Within MACE-MPA-0 (machine-learned potential), InAlPSb (space group P-4m2) (on the lattice of InAlAsSb) is found to have a lowest ω_opt(Γ) (< 0 if imaginary) of 54.55 1/cm.